| formula | space group | system | functional | E_surf [J/m2] |
|---|---|---|---|---|
| rock-salt ScAs | Fm-3m | (110) surface, ending in half a plane of ScAs over ScAs | r²SCAN | 1.16 |
| In2Te5 | C2/m | (10-1) surface, ending in half a plane of Te over Te and Te | r2SCAN+rVV10 | 0.22 |
| orthorhombic Sr3Pd4Bi4 intermetallic | Immm, no. 71 | (100) facet, outermost layer Sr3Pd4Bi4, subsurface Sr3Pd4Bi4 | r2SCAN+rVV10 | 0.90 |
| orthorhombic Li7Sn2 intermetallic | Cmmm, no. 65 | (100) facet, outermost layer 2 Li, subsurface Li3Sn | r²SCAN | 0.55 |
| (11-1)-oriented monoclinic zirconium titanium oxide ZrTiO4 surface | P2/c, no. 13 | outermost layer 2 O, subsurface O | r²SCAN | 1.02 |
| ZrCoIrIn | F-43m | (100) surface, ending in half a plane of CoIr over ZrIn | r²SCAN | 2.23 |
| (10-1)-oriented monoclinic CsTbP4O12 surface | P2_1, no. 4 | outermost layer a half layer of O, subsurface 2 O, a half layer of O and TbP | r²SCAN | 0.56 |
| (110)-oriented tetragonal yttrium platinum antimonide Y5Pt2Sb surface | I4/mcm, no. 140 | outermost layer a half layer of Y2Sb2, subsurface 2 Y | r²SCAN | 1.24 |
| (0001)-oriented α-Ta2C surface | P-3m1, no. 164 | outermost layer Ta, subsurface C | r²SCAN | 3.13 |
| (10-10)-oriented hexagonal lanthanum aluminum vanadium sulfide La3AlVS7 surface | P6_3, no. 173 | outermost layer S, subsurface S and La | r²SCAN | 0.81 |
| (101)-oriented triclinic Cs2Li2GeO4 surface | P-1, no. 2 | outermost layer Li, subsurface 2 Cs | r²SCAN | 0.31 |
| (010)-oriented orthorhombic calcium bismuth vanadium oxide Ca2BiVO6 surface | Cmc2_1, no. 36 | outermost layer a half layer of O, subsurface VO | r²SCAN | 0.62 |
| (01-12)-oriented rhombohedral LaInPO surface | R-3m, no. 166 | outermost layer In, subsurface P | r²SCAN | 0.86 |
| tetragonal Au2AgAl intermetallic | P4/mmm, no. 123 | (100) facet, outermost layer a half layer of Au, subsurface AgAl | r²SCAN | 1.08 |
| (100)-oriented orthorhombic strontium bismuth tantalum oxide SrBi2Ta2O9 surface | Aea2, no. 41 | outermost layer a half layer of O, subsurface SrBi2Ta2O3 | r²SCAN | 1.19 |
| (100)-oriented cubic niobium indium antimonide Nb6InSb surface | Pm-3, no. 200 | outermost layer a half layer of Nb2Sb, subsurface Nb | r²SCAN | 2.12 |
| quartz-type BAsO4 | P3121 | (10-12) surface, ending in O over O and BAsO4 | r²SCAN | 0.92 |
| (112)-oriented tetragonal spinel Cu2GeO4 surface | - | outermost layer a half layer of O, subsurface a half layer of Cu, a half layer of O and O | r²SCAN | 1.23 |
| (111)-oriented cubic hafnium rhodium boride HfRh3B surface | Pm-3m, no. 221 | outermost layer a half layer of B, subsurface HfRh3 | r²SCAN | 2.24 |
| (103)-oriented tetragonal thulium platinum silicide TmPt2Si2 surface | I4/mmm, no. 139 | outermost layer Pt, subsurface Si | r²SCAN | 1.21 |
| (10-11)-oriented corundum-type Ti2O3 surface | R-3c, no. 167 | outermost layer O, subsurface Ti, O and Ti | r²SCAN | 1.87 |
| L12 LuAl3 | Pm-3m | (111) surface, ending in LuAl3 over LuAl3 | r²SCAN | 1.38 |
| monoclinic La3Ni4Al2 intermetallic | C2/m, no. 12 | (010) facet, outermost layer La3Ni4Al2, subsurface La3Ni4Al2 | r²SCAN | 1.28 |
| ErPdSn | Pnma | (001) surface, ending in Er over PdSn | r²SCAN | 1.44 |